First-principles data

HSE06 predicts that a pair made of a hydrogen interstitial defect and a hydrogen interstitial defect in baddeleyite-type hafnia (overall spin moment 1 μB when the defect charge is +1, 0 μB when it is 0, metastable arrangement when it is 0) (remark: one charge is never the lowest (negative U)) has a mass-weighted displacement ΔQ between the charge states (+1/0) of 2.14 amu^½ Å and a largest displacement of an atom between the charge states (+1/0) of 0.12 Å. HSE06 predicts that a pair made of a substitutional gold impurity and a substitutional indium impurity in diamond cubic silicon in Fd-3m, cubic (total magnetization (μB): 2 for q = 0, 1 for q = -1) (remark: the spin is unsure) has a mass-weighted displacement ΔQ between the charge states (0/-1) of 2.41 amu^½ Å and a largest displacement of an atom between the charge states (0/-1) of 0.13 Å. DD-r2SCAN predicts that a pair made of phosphorus incorporated on the silicon sublattice and a hydrogen interstitial defect in 4H-silicon carbide in P63mc, hexagonal (hexagonal Si site, spin moment 1 μB in charge state +1 and 0 μB in charge state 0, metastable in charge state +1) (remark: one charge is never the lowest (negative U)) has a mass-weighted displacement ΔQ between the charge states (+1/0) of 1.36 amu^½ Å and a largest displacement of an atom between the charge states (+1/0) of 0.29 Å. DD-r2SCAN predicts that germanium incorporated on the nitrogen sublattice in β-silicon nitride (on N bonded to 3 Si at 1.74 Å on average, magnetization 0 μB per cell at charge +3 and 1 μB per cell at charge +2, not the lowest-energy form at charge +2) (remark: it has rearranged away from the named sites; one charge is never the lowest (negative U)) has a mass-weighted displacement ΔQ between the charge states (+3/+2) of 4.52 amu^½ Å and a largest displacement of an atom between the charge states (+3/+2) of 0.49 Å. HSE06 predicts that silver incorporated on the gallium sublattice in wurtzite gallium(III) nitride (total magnetization (μB): 3 for q = +1, 2 for q = 0) has a mass-weighted displacement ΔQ between the charge states (+1/0) of 1.30 amu^½ Å and a largest displacement of an atom between the charge states (+1/0) of 0.08 Å. HISS predicts that P on Si's site in alpha-quartz SiO2 in P3221 (net spin 1 μB at charge 0 and 0 μB at charge -1, in a metastable form at charge -1) (remark: one charge is never the lowest (negative U)) has a mass-weighted displacement ΔQ between the charge states (0/-1) of 2.65 amu^½ Å and a largest displacement of an atom between the charge states (0/-1) of 0.25 Å.